Computed values

According to r²SCAN+rVV10, cubic AuBi in Fm-3m has a mean atoms-in-molecules (AIM) charge on Au of -0.61 e and a mean atoms-in-molecules (AIM) charge on Bi of 0.61 e.

At the r2SCAN meta-GGA level, orthorhombic AgCrF7 in Pnma shows a mean atoms-in-molecules (AIM) charge on Ag of 1.35 e, a mean atoms-in-molecules (AIM) charge on Cr of 2.48 e and a mean atoms-in-molecules (AIM) charge on F of -0.55 e.

At the r2SCAN meta-GGA level, monoclinic NbSbZr3 in C2/m shows a mean atoms-in-molecules (AIM) charge on Zr of 0.67 e, a mean atoms-in-molecules (AIM) charge on Nb of -0.57 e and a mean atoms-in-molecules (AIM) charge on Sb of -1.42 e.

According to r2SCAN meta-GGA, CaHfZn in P4/nmm has a mean atoms-in-molecules (AIM) charge on Ca of 1.12 e, a mean atoms-in-molecules (AIM) charge on Hf of 0.71 e and a mean atoms-in-molecules (AIM) charge on Zn of -1.80 e.

According to r2SCAN meta-GGA, CeAu2Al2 in P4/nmm has a mean atoms-in-molecules (AIM) charge on Ce of 1.58 e, a mean atoms-in-molecules (AIM) charge on Au of -2.42 e and a mean atoms-in-molecules (AIM) charge on Al of 1.63 e.

At the r²SCAN+rVV10 level, monoclinic Ag2BaCs2I6 in C2/m shows a mean atoms-in-molecules (AIM) charge on Cs of 0.85 e, a mean atoms-in-molecules (AIM) charge on Ag of 0.32 e, a mean atoms-in-molecules (AIM) charge on Ba of 1.49 e and a mean atoms-in-molecules (AIM) charge on I of -0.64 e.

At the r²SCAN+U level, monoclinic CsF6FeSc in C2 shows a mean atoms-in-molecules (AIM) charge on Cs of 0.95 e, a mean atoms-in-molecules (AIM) charge on Fe of 1.60 e, a mean atoms-in-molecules (AIM) charge on Sc of 2.24 e and a mean atoms-in-molecules (AIM) charge on F of -0.80 e.

According to r2SCAN meta-GGA, AgAu3Zn8 in Fmmm has a mean atoms-in-molecules (AIM) charge on Ag of -0.39 e, a mean atoms-in-molecules (AIM) charge on Au of -0.84 e and a mean atoms-in-molecules (AIM) charge on Zn of 0.36 e.

According to r2SCAN meta-GGA, BaAg2In3 in C2/m has a mean atoms-in-molecules (AIM) charge on Ba of 1.27 e, a mean atoms-in-molecules (AIM) charge on Ag of -0.60 e and a mean atoms-in-molecules (AIM) charge on In of -0.03 e.

At the r2SCAN meta-GGA level, tetragonal Al3Y5 in I4/mcm shows a mean atoms-in-molecules (AIM) charge on Y of 1.32 e and a mean atoms-in-molecules (AIM) charge on Al of -2.19 e.

According to r2SCAN meta-GGA, orthorhombic Ac2HN3Ti in Immm has a mean atoms-in-molecules (AIM) charge on Ac of 1.99 e, a mean atoms-in-molecules (AIM) charge on Ti of 1.96 e, a mean atoms-in-molecules (AIM) charge on N of -1.77 e and a mean atoms-in-molecules (AIM) charge on H of -0.64 e.

According to r²SCAN+rVV10, rhombohedral AmCs8O6 in R-3 has a mean atoms-in-molecules (AIM) charge on Cs of 0.72 e, a mean atoms-in-molecules (AIM) charge on Am of 2.26 e and a mean atoms-in-molecules (AIM) charge on O of -1.34 e.

According to r²SCAN+rVV10, rhombohedral GeSb6Te10 in R-3m has a mean atoms-in-molecules (AIM) charge on Ge of 0.44 e, a mean atoms-in-molecules (AIM) charge on Sb of 0.60 e and a mean atoms-in-molecules (AIM) charge on Te of -0.40 e.

At the r2SCAN meta-GGA level, monoclinic CeCrNa2Se4 in P2/m shows a mean atoms-in-molecules (AIM) charge on Na of 0.86 e, a mean atoms-in-molecules (AIM) charge on Ce of 1.81 e, a mean atoms-in-molecules (AIM) charge on Cr of 1.27 e and a mean atoms-in-molecules (AIM) charge on Se of -1.20 e.

At the r2SCAN meta-GGA level, tetragonal Al2Co2IrMn2Ni in P-4m2 shows a mean atoms-in-molecules (AIM) charge on Mn of 0.62 e, a mean atoms-in-molecules (AIM) charge on Co of -0.72 e, a mean atoms-in-molecules (AIM) charge on Ni of -1.25 e, a mean atoms-in-molecules (AIM) charge on Ir of -2.48 e and a mean atoms-in-molecules (AIM) charge on Al of 1.96 e.

According to r²SCAN+rVV10, hexagonal GaK6Na3Sb4 in P63/mmc has a mean atoms-in-molecules (AIM) charge on K of 0.73 e, a mean atoms-in-molecules (AIM) charge on Na of 0.78 e, a mean atoms-in-molecules (AIM) charge on Ga of 0.07 e and a mean atoms-in-molecules (AIM) charge on Sb of -1.69 e.